Simulation summary

compound, symmetry, system, method, remark, result
Co2PdPtCu4, P4mm, "+1.5% biaxial strain in the (001) plane, other dimensions held", EAM (force field), -, "E_strain 4.748 meV/atom; average in-plane normal stress (+ tensile, − compressive) 3.998 GPa"
Ba2NbSnO6, P4/mmm, +1.5% biaxial strain in the (001) plane, GGA-PBE, doubtful, E_strain 5.448 meV/atom